Calculated properties

α-quartz SiO<sub>2</sub> [P3<sub>2</sub>21, no. 154], point defect Pt<sub>i</sub> / r²SCAN (remark: the spin is unsure; a lower state may be missing) / unpaired-spin count for q = +2 0.0 / unpaired-spin count for q = +1 1 / unpaired-spin count for q = 0 0.0 / unpaired-spin count for q = -2 0.0 / Pt site-projected magnetic moment inside the PAW augmentation sphere, defect charge +1 0.76 μ_B